First-principles data

trigonal CdHgZn₂Se₄ in P3m1, +6.75% shear, axes [112̄0] and [11̄00] by hybrid DFT (HSE06) -> mean distance to the nearest neighbour 2.534 Å, shortest distance from Cd to its first shell of neighbours 2.616 Å, longest distance from Cd to its first shell of neighbours 2.646 Å
trigonal Na₃In₂GaO₆ in P3̄1m, +2% axial strain along [0001] at fixed cross-section by DFT (r2SCAN) -> mean distance to the nearest neighbour 2.188 Å, shortest distance from In to its first shell of neighbours 2.193 Å, longest distance from In to its first shell of neighbours 2.193 Å
Pd3Au in I4/mmm, -2.25% biaxial strain in the (100) plane, other dimensions held by DFT (r2SCAN) -> mean distance to the nearest neighbour 2.737 Å, shortest distance from Au to its first shell of neighbours 2.742 Å, longest distance from Au to its first shell of neighbours 2.771 Å
B1 PbSe, +6.75% shear, axes [110] and [001] by r2SCAN+rVV10 -> mean distance to the nearest neighbour 3.071 Å, shortest distance from Se to its first shell of neighbours 3.071 Å, longest distance from Se to its first shell of neighbours 3.072 Å
C40 CrSi2 in P6222, -3% biaxial strain in the (0001) plane, other dimensions held by hybrid DFT (HSE06) -> mean distance to the nearest neighbour 2.421 Å, shortest distance from Si to its first shell of neighbours 2.420 Å, longest distance from Si to its first shell of neighbours 2.440 Å
AlAs, +3% axial strain along [110] at fixed cross-section by DFT (r2SCAN) -> mean distance to the nearest neighbour 2.471 Å, shortest distance from As to its first shell of neighbours 2.471 Å, longest distance from As to its first shell of neighbours 2.496 Å
rhombohedral ScTaC₂ in R3̄m, in the unit cell of YTaC₂ by DFT (r2SCAN) -> mean distance to the nearest neighbour 2.327 Å, mean distance from the Sc site to its 6 nearest neighbours 2.436 Å
tetragonal Pd₂Ni in I4/mmm, +3% axial strain along [001] at fixed cross-section by DFT (r2SCAN) -> mean distance to the nearest neighbour 2.611 Å, shortest distance from Pd to its first shell of neighbours 2.611 Å, longest distance from Pd to its first shell of neighbours 2.859 Å
orthorhombic KSiO₂H in Cmcm, in the unit cell of KCO₂H by DFT (PBEsol) -> mean distance to the nearest neighbour 1.747 Å, mean distance from the Si site to its 3 nearest neighbours 1.528 Å
Ti2VSi2 in P4/mbm, +1% uniaxial strain along [110], other dimensions held by DFT (r2SCAN) -> mean distance to the nearest neighbour 2.461 Å, shortest distance from Ti to its first shell of neighbours 2.508 Å, longest distance from Ti to its first shell of neighbours 2.633 Å
calcite-type MgCO₃, +1.5% biaxial strain parallel to (0001), zero out-of-plane strain by DFT (PBEsol) -> mean distance to the nearest neighbour 1.462 Å, shortest distance from O to its first shell of neighbours 1.296 Å, longest distance from O to its first shell of neighbours 1.296 Å
orthorhombic Y₂SSe₂ in Immm, +3% biaxial strain parallel to (100), zero out-of-plane strain by DFT (r2SCAN) -> mean distance to the nearest neighbour 2.818 Å, shortest distance from Y to its first shell of neighbours 2.805 Å, longest distance from Y to its first shell of neighbours 2.947 Å